Formula  Symmetry  System  Theory  Calculated energy band gap [eV]
LuF3 (10-10)  P-3m1  10.1 Å thin film  HSE06@PBE  9.20